Al2Ga3N2As3(11-20) surface (R3m), film thickness 7.3 Å; PBEsol; E_vac − E_CBM: 4.00 eV
CuCd2P2O8(001) surface (P-1), film thickness 19.5 Å; HISS; E_vac − E_CBM: 3.50 eV
ZrI2 (zirconium diiodide), point defect Br(I) (site 1 of 2) in a sheet, 1/24 substitution; r2SCAN+D3(BJ)-ATM; E_vac − E_CBM: 3.77 eV
SnLiBr3(11-20) surface (R3c), film thickness 7.2 Å; HISS; E_vac − E_CBM: 2.91 eV
BaCuSF (barium copper sulfur fluoride) (P4/nmm), (100) surface, film thickness 16.1 Å; r2SCAN+D4+SOC; E_vac − E_CBM: 1.51 eV
Al3PAs2(010) surface (Imm2), film thickness 17.9 Å; TPSS; E_vac − E_CBM: 4.45 eV
MgSrBaAs2(100) surface (Cmc21), film thickness 6.8 Å; r2SCAN; E_vac − E_CBM: 2.93 eV
Ag2SnTe3 (Cmc21), (100) surface, 6.7 Å film; PBEsol; E_vac − E_CBM: 4.45 eV